Mo(N(CH3)2)3N adsorbed on Mo/N-terminated β-Mo2N(001) by RPBE//rev-vdW-DF2 (remark: the same calculation in rev-vdW-DF2 missed its lab check) => energy of formation from Mo(s), CH4(g), NH3(g) and H2(g) 6.55 eV
Si in place of one Co atom in the top plane of the Co/Si-terminated CoSi2(110) surface by RPBE on rescaled rev-vdW-DF2 geometries (remark: the same calculation in rev-vdW-DF2 missed its lab check on pure metals) => substitution energy ΔE_sub (Si source: solid Si, Co sink: bulk ferromagnetic Co) 0.67 eV, segregation energy ΔE_seg referenced to a like site 3.8 Å beneath the surface (negative values favour this site) -1.19 eV
ZnO (P63mc) with Zr on 1.39% of the Zn sites (5.9×10²⁰ cm⁻³), periodic array of neutral dopants, at the undoped r2SCAN lattice, no spin-orbit coupling by TASK on r²SCAN geometries (remark: not checked against measurements) => Fermi level relative to the conduction band minimum of the undoped host at the same electron concentration with a jellium background 1.149 eV
amorphous In-Ga-Zn oxide (In:Ga:Zn = 1:3:6), O atom (bonded to 1 In and 2 Zn; 3.65 Å from the defect) at an O vacancy (charge +2; the missing O was bonded to 2 In, 1 Ga and 1 Zn; nearest metals In at 2.0 Å, Zn at 2.2 Å, Ga at 2.3 Å, In at 2.7 Å and Zn at 3.3 Å) by LAK on r²SCAN geometries (remark: such values missed their lab check; a learned potential made the glass; includes a lasting rearrangement of the glass) => C_Q(¹⁷O) 4.19 MHz
Co (space group Fm-3m, No. 225), Mn-Mn pair (Mn on Co's site), 108-site supercell, 2.60 Å apart, on lattice sites 2.48 Å apart, sharing 4 host neighbours, parallel moments by DFT (r2SCAN) => local magnetic moment on Mn 3.45 Bohr magnetons
otherwise unpassivated Si(001)-(2×1), reaction SiHCl* → SiH* + Cl* (decomposition of an adsorbed fragment; the group's Cl moves to a surface Si atom that is two bonds from its site) bridging the two atoms of one dimer (Si and Si), 2.36 nm² surface cell by rev-vdW-DF2//r²SCAN+rVV10 (remark: r2SCAN+rVV10 missed its lab check on barriers) => forward activation energy 0.62 eV, reverse activation energy 0.60 eV
a free-standing (011) film of 8 cation layers cut from monoclinic (P21/c) HfO2, at +1.5% biaxial strain, bare by r²SCAN+rVV10 (remark: not checked against measurements) => average bond length of 2-fold coordinated surface O 1.97 Å, mean QTAIM charge of surface O with 2 nearest-neighbour cations -1.22 e, average bond length of 3-fold coordinated surface O 2.12 Å, mean QTAIM charge of surface O with 3 nearest-neighbour cations -1.32 e
2H-MoSe2, zirconium dopant on a molybdenum site by r²SCAN+rVV10 => Bader charge of the Zr atom in charge state -1 1.75 e, Bader charge of the Zr atom in charge state -2 1.73 e
InGaZnO4 (amorphous, low density, 4.75 g/cm³), Ga atom (bonded to 4 O at 1.81 to 1.99 Å), non-defective cell, melt-quench realization 2 by LAK on r²SCAN geometries (remark: such values missed their lab check; a learned potential made the glass) => C_Q (e²qQ/h) of ⁷¹Ga 26.8 MHz
the gas-phase reaction Zr(NMe2)3(OMe) → Zr(NMe2)2(OMe) + NMe2 by CCSD(T)//PBE0-D3(BJ) (remark: not checked against measurements) => DH_298 (bond dissociation enthalpy) 368.0 kJ mol⁻¹
clean C54-TiSi2(001), Si atom (bonded to 4 F, and to Si of the surface) of intact adsorbed SiF4, coverage 0.64 × 10¹⁴ cm⁻² by PBEsol ΔSCF on r²SCAN+rVV10 geometries (remark: its lab check passed, but had no case like this; the thin slab distorts; the surface is metastable, as it has a lower form; a bond of the surface opens) => Si 2p3/2 BE (vs. EF, one-point calibration to experiment) 102.65 eV, Si 2p3/2 core-level shift with respect to the substrate line 3.49 eV
surface reaction B2* → 2 B* over the Si-terminated (10-12) plane of NbSi2 by harmonic transition-state theory on optB88-vdW//rev-vdW-DF2 (remark: the same calculation in rev-vdW-DF2 missed its lab check on barriers; the surface itself rearranges; a lower path, on which other bonds change too, may exist) => log10 of the forward rate constant in s⁻¹ at 200 °C 3.5, log10 of the forward rate constant in s⁻¹ at 300 °C 5.2, log10 of the forward rate constant in s⁻¹ at 400 °C 6.4, common logarithm of the rate constant of the back reaction in s⁻¹ per site, at 300 °C and unit coverages -1.0
pristine Mo(110) compared to a-SiO2 with a surface OH density of 4.1 per nm², initial uptake of tricarbonyl(cycloheptatriene)molybdenum after the inhibitor acetylacetone (enol) (100 Pa; a full layer wherever it stays), under 10 Pa of precursor by transition-state theory on r²SCAN+rVV10 (no better than guessing on published processes) (remark: this method missed its lab check on sticking probabilities; first steps on ideal surfaces, not a film's selectivity; one patch of a glass that a learned potential made; the limits are for a further step that takes 1 s or no time; the slab has a lower form; this approach missed its lab check on selectivity; uptake on Mo(110) may be too high; uptake on SiO2 may be too low) => lower bound on log10(r_uptake on Mo(110) / r_uptake on SiO2) at 250 °C -17.5, lower bound on log10(r_uptake on Mo(110) / r_uptake on SiO2) at 350 °C -15.1, upper bound on log10 of the uptake-rate ratio, Mo(110) to SiO2, at 250 °C -14.8, upper bound on log10 of the uptake-rate ratio, Mo(110) to SiO2, at 350 °C -10.8
O vacancy with added F near the interface of orthorhombic Hf0.5Zr0.5O2(100) on amorphous SiO2, within orthorhombic-phase Hf0.5Zr0.5O2 at a distance of 0.3 Å from interface 1 by DFT (r2SCAN) (remark: one site in one model; not checked against measurements) => passivation reaction energy (negative if exothermic) exchanging atoms with F2 molecules (Fermi level at mid-gap of orthorhombic Hf0.5Zr0.5O2) -4.65 eV, passivation reaction energy (negative if exothermic) from HF, releasing 1/2 H2 (Fermi level at mid-gap of orthorhombic Hf0.5Zr0.5O2) -1.83 eV
the gas-phase reaction TeH(OEt) → TeH + OEt by a collision-limit estimate on ωB97M-V//PBE0-D3(BJ) (remark: not checked against measurements; spin-orbit coupling is treated only roughly) => common logarithm of an upper bound on the high-pressure-limit rate constant in s⁻¹ at 200 °C -3.4, common logarithm of an upper bound on the high-pressure-limit rate constant in s⁻¹ at 300 °C 0.3, common logarithm of an upper bound on the high-pressure-limit rate constant in s⁻¹ at 400 °C 2.9
the gas-phase dissociative ionization e⁻ + Al(iPr)Cl2 → AlCl2⁺ + iPr + 2 e⁻ by CCSD(T)//ωB97X-D3(BJ) (remark: not checked against measurements) => Eth (thermochemical, 0 K) 10.99 eV
amorphous Si2N2O surface model with NH2, OH and NH groups at respective areal densities of 1.7, 3.4 and 3.4 nm⁻², reaction O-H* + MoOCl4 → O-MoCl4(OH)*, 1.18 nm² supercell by r²SCAN+rVV10 (remark: its edge-sharing tetrahedra may be unusually reactive; one patch of a glass that a learned potential made; the product is barely a minimum; the slab has a lower form) => interatomic distance across the newly formed H–O bond in the relaxed product 1.05 Å, interatomic distance across the newly formed Mo–O bond in the relaxed product 1.90 Å
aqueous conversion of [Sn(C2H4NO2)(OH)3(H2O)] (distorted octahedral, singlet, ligand bound by 1 amine N and 1 carboxyl O) to [Sn(C2H4NO2)(OH)3] (trigonal bipyramidal, singlet, ligand bound by 1 amine N and 1 carboxyl O), balanced by liquid water; ligand, in any protonation state: glycinate by r²SCAN-D4/SMD//B3LYP-D4 with no outer waters (remark: not checked against measurements) => standard Gibbs energy difference (products − reactants) at 25 °C 21.1 kJ mol⁻¹
AlMe2Cl adsorbed on bare tetragonal SrTiO3(001), TiO2-ended, coverage 0.83 per nm², intact by r²SCAN+rVV10 (remark: not checked against measurements; partly dissociated, with a bond stretched by over 18%; the real surface's reconstruction is left out; counts from the monomer, though the vapour can be largely dimers; at best metastable, as a reacted form is lower in r2SCAN+rVV10) => adsorption energy E_ads (negative = exothermic) -2.85 eV
tetragonal (P42/nmc) HfO2 with N on 3.12% of the anion sites and compensating vacancies on 1.56% of the O sites, stress-free, Hf32O61N2 cell by DFT (r2SCAN) (remark: not checked against measurements; the tetragonal cell is distorted, and is tetragonal only on average) => ⟨ε∞⟩ 4.80
cadmium telluride CdTe (space group F-43m, No. 216), intrinsic stacking fault on (111), 2% in-plane biaxial compression, periodic images 42 Å apart by HSE06 on r²SCAN geometries (remark: not checked against measurements; a shift away from the gap comes only from the repetition) => calculated bandgap narrowing -0.003 eV, valence band edge shift with respect to the perfect crystal 0.004 eV, conduction band offset relative to the perfect crystal (positive upward) 0.007 eV
Cu (space group Fm-3m, No. 225), free-standing 1.86 nm thick (111) film, 9 layers of atoms, upper face decorated with ordered oxygen adatoms at an areal density of 9 nm⁻² by DFT (r2SCAN) (remark: magnetic here, unlike the bulk, perhaps spuriously) => vertical distance of oxygen above the slab's uppermost atom 1.01 Å, shortest O(ads)–Cu interatomic distance 1.85 Å
amorphous multicomponent oxide with In, Ga and Zn cations in a mole ratio of 1:1:2, O atom (bonded to 1 In, 1 Ga and 1 Zn at 1.81 to 2.06 Å), non-defective cell, melt-quench realization 1 by LAK on r²SCAN geometries (remark: such values missed their lab check; a learned potential made the glass; the sign means little, as η is near 1) => C_Q(¹⁷O) -4.39 MHz
wurtzite GaN with Sc on 50% of the cation sites, with the dopants filling whole columns along c, stress-free, Ga24Sc24N48 cell, single domain by DFT (r2SCAN) (remark: not checked against measurements) => piezoelectric stress constant e33 2.20 C/m², piezoelectric stress constant e31 -0.55 C/m², piezoelectric stress constant e15 -0.19 C/m², e31,f -2.08 C/m²
adsorbate-free W (110) facet, surface W atom (bonded to 10 W, and to N of the adsorbate; 0.1 Å above the adsorbate-free surface's top heavy atom; one of 2 alike) beside intact adsorbed NO, coverage 0.88 × 10¹⁴ cm⁻² by r²SCAN on r²SCAN+rVV10 geometries (remark: at best metastable, as a reacted form is lower) => ground-state Bader charge of W 0.36 e, Bader charge of W with the core hole (hole charge included) -0.21 e, range of initial-state W 4f7/2 core-level shifts among like atoms (max − min) 0.07 eV
coherently strained Ir on Pd(100) by r²SCAN+rVV10 (remark: this method missed its lab check on wetting; the program warned about an electronic state; the slab's magnetism may be an artefact) => differential formation energy per atom of monolayer 1, unstrained bulk metal reference (wetting if negative) 1.01 eV, formation energy per atom of monolayer 2 relative to the unstrained bulk metal -0.16 eV, formation energy per atom of monolayer 3 relative to the unstrained bulk metal 0.03 eV, change in surface energy on adding the first monolayer, relative to the bulk metal 2.14 J/m^2, adsorption energy per atom of the first monolayer, free-atom reference (positive = exothermic) 6.57 eV, energy of the substrate-capped first monolayer relative to the uncapped overlayer, per film atom -0.59 eV
bare (0001) face of ruthenium, reaction Hf(NMe2)4 → C8H23HfN4* + H* (by C-H scission; Hf(NMe2)4 = tetrakis(dimethylamido)hafnium) at a full inhibitor layer of butanal (bound by butanal → C4H7O* + ½ H2; 3.8 per nm²), surface cell area 1.57 nm², p = 10 Pa by transition-state theory on rev-vdW-DF2//r²SCAN+rVV10 (remark: not checked against measurements; a product has no bond to the surface, and might desorb; with estimated vibrations) => log10(k_rev/s⁻¹) at 250 °C 7.7
bare wurtzite ZnO(10-10), recoil ejection of O from the surface, O recoil perpendicular to and away from the surface, outermost site, 3 O–Zn surface bonds, cell area 1.34 nm², 0 K by PBEsol on r²SCAN geometries (remark: not checked against measurements) => vertical dissociation energy for removing a neutral oxygen atom at fixed geometry 6.48 eV
amorphous SiO2 film surface with an areal OH density of 4.1/nm², bis(cyclopentadienyl)dihydridomolybdenum adsorbed, 1.45 nm² supercell by optB88-vdW//r²SCAN+rVV10 (remark: not checked against measurements; one patch of a glass that a learned potential made; the slab has a lower form) => adsorption energy for molecular (undissociated) adsorption, negative if favourable -1.42 eV
sulfur as an impurity at the asymmetrical 52.2° (3 -4 0)//(2 -11 10) boundary (Σ = 75) in b.c.c. molybdenum, lowest-energy configuration from the search, coverage 5.37 nm⁻² by DFT (PBEsol) (remark: not checked against measurements; the solute changed the boundary's structure; a lower structure may exist) => Ē_seg per solute atom from the most stable bulk Mo site, negative if bound -2.35 eV
Mg-substituted wurtzite ZnO (25% cation-site substitution), fully relaxed Zn36Mg12O48 supercell, one special quasi-random structure by r²SCAN+rVV10 => average QTAIM atomic charge of Zn 1.28 e, average QTAIM atomic charge of Mg 1.74 e, average QTAIM atomic charge of O -1.39 e
the gas-phase dissociative electron attachment e⁻ + Lu(OH)3 → Lu(OH)2 + OH⁻ by r²SCAN-D4//ωB97X-D3(BJ) (remark: not checked against measurements) => Eth (thermochemical, 0 K) 3.41 eV